Calculated properties

Calculations on an O vacancy near an interface of the HfO2/SiO2/Si(110) stack (0.3 Å into a-SiO2 from interface 2 (first SiO2-HfO2 interface), site bonded to 1 Hf and 1 Si) with HSE06 hybrid DFT (remark: one site in one model; this method missed its lab check) yield an isotropic Hf-177 hyperfine coupling constant of the atom with the largest spin density, charge state +1 of 190.4 MHz.
With HSE06 hybrid DFT, we obtain for V_O with 2 added H near the m-HfO2(001)/a-SiO2 interface (defect depth 5.9 Å from interface 1, host m-HfO2) (remark: one site in one model; its depth differs with its charge; this method missed its lab check) an isotropic Hf-177 hyperfine coupling constant of the atom with the largest spin density, charge state -1 of -51.0 MHz.